formula; symmetry; case; functional; remark; result
orthorhombic Cs2PdF3Br; #38; -; hybrid DFT (HSE06); doubtful; mean electron effective mass 2.01 electron masses
tetragonal Ba4Zr3TiO12; #123; at 4 GPa; r2SCAN+rVV10; doubtful; hole mass (harmonic mean over directions) 1.440 m_e